r2SCAN meta-GGA run on AmSc₂Ra₃O₉ (space group No. 164) finished: average electron effective mass = 7.40 m_0
r²SCAN+rVV10 run on C₁₆H₁₁N₃ (space group No. 2) finished: average electron effective mass = 6.70 m_0
r²SCAN+rVV10 run on InMnCuTe₃ (space group No. 8) finished: average electron effective mass = 0.48 m_0
r²SCAN+U+rVV10 run on CrMgCsCl₆ (space group No. 149) finished: average electron effective mass = 16.00 m_0
r²SCAN+U run on SnFeAc₂O₆ (space group No. 14) finished: average electron effective mass = 0.39 m_0
r2SCAN meta-GGA run on BiCuMgS3 (space group P21/m) finished: average electron effective mass = 0.48 m_0
r2SCAN meta-GGA run on AlGaAsP (space group No. 160) finished: average electron effective mass = 0.29 m_0
r2SCAN meta-GGA run on CdPrAsO (space group No. 129) finished: average electron effective mass = 0.47 m_0